Calculated properties

Q: What does rigid-ion Morse (force field) give for Ba2ZrTiO6 (Fm-3m, no. 225) (+0.5% [110] uniaxial strain)?
A: The strain energy is 0.252 meV per atom and the σ_uniaxial (tensile > 0) is 1.175 GPa.

Q: What does GFN1-xTB (tight binding) give for SiGe (P3m1, no. 156) (-0.75% [0001] uniaxial strain)?
A: The strain energy is 0.544 meV per atom and the σ_uniaxial (tensile > 0) is -1.020 GPa.